Calculated properties

Formula; System; Functional; Remark; net Mo GPC at 100 °C [atoms/nm²]; net Mo GPC at 200 °C [atoms/nm²]
thermal ALD of Mo on Mo(110) from MoH2(EtCp)2, then CH3CH2I, then H2; doses: 10 Pa for 2 s then 100 Pa for 10 s then 100 Pa for 10 s, with 5 s purges; a mean-field microkinetic model on optB88-vdW//rev-vdW-DF2 (worse than guessing on published processes); "this model missed its lab check; the precursor already loosens a ligand as it lands; the model has no sink for the precursor's carbon, so any that stays limits growth; no growth of Mo, with solid MoC favoured; that may be false, as this functional puts deposition too far uphill"; 0.00; 0.00